DFT results

PBEsol+DMFT gives FePd6Ni (space group P4/mmm) a highest long-lived on-site d-electron moment in the paramagnetic (PM) phase of 3.018 μ_B and a largest instantaneous d-electron local moment of 3.127 μ_B.
PBEsol+DMFT predicts that the Mn-Rh-Ni-Al compound MnRhNiAl (space group Pmmm) (at the lattice parameters of MnRhNiGa) has a highest long-lived on-site d-electron moment in the paramagnetic (PM) phase of 3.644 μ_B and a largest instantaneous d-electron local moment of 3.784 μ_B.
PBEsol+DMFT predicts that Rb3NbSe2Te2 (space group Fmm2) has a highest long-lived on-site d-electron moment in the paramagnetic (PM) phase of 0.000 μ_B and a largest instantaneous d-electron local moment of 1.681 μ_B.
PBEsol+DMFT predicts that the Ni-Ag-Cu-In compound NiAg2CuIn2 (space group P3m1) (-3% isotropic strain within the (0001) plane) has a highest long-lived on-site d-electron moment in the paramagnetic (PM) phase of 0.061 μ_B, a largest instantaneous d-electron local moment of 0.938 μ_B and a quasiparticle mass renormalization of 1.188.
PBEsol+DMFT gives the Nb-Au-Zn compound NbAu2Zn (space group Fm-3m) a highest long-lived on-site d-electron moment in the paramagnetic (PM) phase of 0.281 μ_B, a largest instantaneous d-electron local moment of 1.834 μ_B and a quasiparticle mass renormalization of 1.185.
PBEsol+DMFT predicts that the Mn-Ni-Ga compound MnNiGa (space group P63/mmc) has a highest long-lived on-site d-electron moment in the paramagnetic (PM) phase of 3.161 μ_B and a largest instantaneous d-electron local moment of 3.405 μ_B.
PBEsol+DMFT gives the Fe-In compound Fe3In (space group P63/mmc) a highest long-lived on-site d-electron moment in the paramagnetic (PM) phase of 1.983 μ_B and a largest instantaneous d-electron local moment of 2.443 μ_B.
PBEsol+DMFT predicts that titanium chromium nitride (Ti2CrN) (space group P63/mmc) has a highest long-lived on-site d-electron moment in the paramagnetic (PM) phase of 3.459 μ_B and a largest instantaneous d-electron local moment of 3.766 μ_B.